{"compound": "CCl3F3Pb", "space_group": "C2/m, #12", "method": "r2SCAN+rVV10+SOC", "volume [Å^3/atom]": 23.1}
{"compound": "C18H10Te4", "space_group": "P-1", "method": "rVV10", "volume [Å^3/atom]": 12.9}
{"compound": "Ti3Cu5Al2", "space_group": "P4/mmm", "method": "GGA-PBEsol", "volume [Å^3/atom]": 13.4}
{"compound": "HgZr4Hf", "space_group": "P4/mmm, #123", "method": "PET-OMat-S (machine-learned potential)", "volume [Å^3/atom]": 22.6}